Computed values

transition-state theory on rev-vdW-DF2 on r2SCAN+rVV10 geometries run on amorphous SiO2 with one OH group per six Si atoms (Si36O75H6 model), one Ar atom (remark: not checked against measurements; the glass is a bond-switching model; uncertain by an order of magnitude or more; a real film may be far more permeable) finished: median log10 gas permeability over 5 cells (mol·m⁻¹·s⁻¹·Pa⁻¹, dilute limit, 25 °C) = -31.0, median log10 gas permeability over 5 cells (mol·m⁻¹·s⁻¹·Pa⁻¹, dilute limit, 200 °C) = -24.8, median log10 gas permeability over 5 cells (mol·m⁻¹·s⁻¹·Pa⁻¹, dilute limit, 400 °C) = -21.6
PBE0-D3(BJ)//ωB97X-D3(BJ) run on gaseous AlMe2(NH2), name: amidodimethylaluminium (remark: not checked against measurements) finished: AIE = 8.77 eV
r2SCAN-D4//PBE0-D3(BJ) run on the gas-phase reaction In(thd) → In + thd, thd: 2,2,6,6-tetramethyl-3,5-heptanedionato (remark: not checked against measurements; spin-orbit coupling is treated only roughly) finished: enthalpy of bond dissociation at 298 K = 381.6 kJ mol⁻¹
HSE06 ΔSCF on r2SCAN geometries run on amorphous mixed oxide of indium, gallium and zinc in the atomic proportions 1:3:2, O atom (neighbours Ga at 1.85 Å (which has 4 O), Ga at 1.86 Å (4 O), Zn at 2.22 Å (4 O), Zn at 2.24 Å (4 O); 2.52 Å from the defect) at an O vacancy holding one H (charge +1; as H on metal; the missing O was bonded to 1 Ga and 3 Zn; nearest metals Ga at 1.7 Å, Zn at 2.1 Å, Zn at 2.1 Å, Zn at 2.3 Å and Ga at 3.0 Å) (remark: not checked against measurements; a learned potential made the glass; without the cell's charged background, about 0.2 eV higher per unit of positive charge) finished: O 1s binding energy relative to the average for oxygen in the defect-free film = 0.63 eV
transition-state theory on optB88-vdW//r2SCAN+rVV10 run on non-crystalline TiO2 with 4.1 surface OH groups per square nanometer, reaction O-H* + Mo(PhEt)2 → O-Mo(PhEt)(PhEt·H)* (Mo(PhEt)2 = bis(ethylbenzene)molybdenum), lateral cell area 1.46 nm², under 10 Pa of gas (remark: r2SCAN+rVV10 missed its lab check on sticking probabilities; a lower path may exist; a spin crossing wasn't calculated; a structure isn't fully relaxed; an electron probably moves on adsorption; its electronic state is in doubt; one patch of a glass that a learned potential made; the adsorbed molecule is an ion; the path was followed in a higher electronic state; the product can fall back, so it assumes a further step that takes 1 s) finished: lg(r_net / s⁻¹) per site, competing pathways excluded, T = 150 °C = -4.1, lg(r_net / s⁻¹) per site, competing pathways excluded, T = 250 °C = -3.5, lg(r_net / s⁻¹) per site, competing pathways excluded, T = 350 °C = -3.3, lg(r_net / s⁻¹) per site, competing pathways excluded, T = 450 °C = -4.6
r²SCAN run on HfO2:(Y,F) in the polar Pca2₁ phase, 12.5% cation-site Y and 6.25% anion-site F, zero stress, one Hf28Y4O60F4 special quasirandom structure (SQS) finished: mean static dielectric constant at fixed strain = 20.7, κ along the long axis a (static, fixed strain) = 18.8, clamped static relative permittivity along b = 21.6, static dielectric tensor component ε_33 at fixed strain, with 3 along the polar axis c = 21.6
ωB97M-V/SMD//B3LYP-D4 with no outer waters run on aqueous conversion of [Cu(C2H6O7P2)(H2O)3] (square pyramidal, doublet, ligand bound by 2 phosphoryl O, protonated at alcohol O and phosphoryl O ×2) to [Cu(C2H6O7P2)(H2O)4] (octahedral, doublet, ligand bound by 2 phosphoryl O, protonated at alcohol O and phosphoryl O ×2), balanced by liquid water; ligand, in any protonation state: 1-hydroxyethane-1,1-diphosphonate (remark: not checked against measurements) finished: standard free energy change ΔG° at 25 °C = 6.0 kJ mol⁻¹
rev-vdW-DF2 run on elementary step *SiH → *H + *Si on Rh(211) finished: Si-H separation at the saddle point for the dissociating bond = 2.02 angstrom, transition-state imaginary-mode wavenumber with immobile slab atoms, sign dropped = 297 cm-1, net adsorbate charge at the transition state from Bader analysis = 0.64 e, zero-point energy contribution to the forward activation barrier = -0.06 eV
optB88-vdW//r2SCAN+rVV10 run on clean TiN(100) surface, reaction GaCl3 → GaCl2* + Cl*, in-plane cell area 1.16 nm² (remark: r2SCAN+rVV10 missed its lab check on barriers; a higher saddle may lie on the way; other bonds change too; the saddle may be that of another motion) finished: E_TS − E(separated reactants) = -3.06 eV
r2SCAN+rVV10 run on lanthanum-doped wurtzite AlN (16.7% of cation sites), (0001) film, +1% biaxial strain, one Al40La8N48 SQS finished: V per cation = 23.99 Å3, axial ratio c/a = 1.573, mean wurtzite u value = 0.3853, average in-plane normal stress, (σ_1 + σ_2)/2, tension positive = 3.4 GPa
LAK on r2SCAN geometries run on amorphous InGaZnO4 generated with a cooling rate of 270 K/ps, O atom (bonded to 1 In and 2 Ga; 3.48 Å from the defect) at interstitial H (charge +1; as a hydroxyl; nearest metals In at 2.7 Å, Zn at 2.8 Å, In at 2.8 Å, In at 3.1 Å and In at 3.1 Å) (remark: such values missed their lab check; a learned potential made the glass; includes a lasting rearrangement of the glass) finished: C_Q(¹⁷O) = 6.14 MHz
PBE0-D3(BJ)//ωB97X-D3(BJ) run on dissociative electron attachment to gas-phase W(NH3) giving W⁻ + NH3 (remark: not checked against measurements) finished: thermochemical onset at 0 K = 0.00 eV
ωB97M-V//ωB97X-D3(BJ) run on gas-phase dissociation MgMe(NH2) → Mg(NH2) + CH3 (remark: not checked against measurements) finished: bond cleavage energy at 0 K = 2.86 eV
r2SCAN+rVV10 run on amorphous SiO2 bearing 4.1 silicon-bound CH3 groups per square nanometer, F atom (bonded to Si of the surface) of reacted F2 (split into F (on Si) and CH3F (with CH3 from the slab, with no bond to the surface)), θ = 0.69 nm⁻² (remark: one small patch, and a learned potential made the glass; other products may be lower) finished: adsorbate–surface F–Si bond length = 1.59 angstrom, vertical distance above the highest heavy atom of the adsorbate-free surface = -0.9 angstrom
r²SCAN run on an SnS-type monolayer of GeSe, at +2% strain along the zigzag axis with the other axis held, in a form with the cell's two metals shifted opposite ways, on the polar form's lattice (remark: not checked against measurements) finished: total energy with respect to the polar structure = 219.07 meV per 4-atom cell
r²SCAN run on aluminum nitride (P63mc), cleavage along a (10-10) plane doped with Y at Al sites, B4 structure, planar density of yttrium atoms 1.62/nm², equivalent to 1 in 4 primitive cells of the plane, zero net cell charge, atomic layers 1.79 Å apart at the cleavage plane, each half ending in Al and N finished: decohesion energy for complete rigid separation = 5.646 J/m^2